{"compound": "4H-carborundum", "system": "W-on-Si substitution (W_Si), Si(k) site, total magnetization 1 μ_B (q = +1) and 2 μ_B (q = 0)", "method": "HISS", "remark": "such values missed their lab check", "E(q = +1, R_eq of q = 0) − E(q = +1, R_eq of q = +1) [eV]": 0.37, "S_HR in charge state +1, from the geometry of charge state 0": 5.3, "effective vibrational energy ħΩ of the charge +1 state along the +1/0 configuration coordinate [meV]": 62, "E(q = 0, R_eq of q = +1) − E(q = 0, R_eq of q = 0) [eV]": 0.36, "S_HR in charge state 0, from the geometry of charge state +1": 5.2, "effective vibrational energy ħΩ of the charge 0 state along the +1/0 configuration coordinate [meV]": 60}
{"compound": "gas-phase dissociation GaMe2(NH2)⁻ → GaMe2 + NH2⁻", "method": "ωB97M-V//ωB97X-D3(BJ)", "remark": "not checked against measurements; the ion is at best metastable", "ΔE of dissociation at 0 K [eV]": 2.96}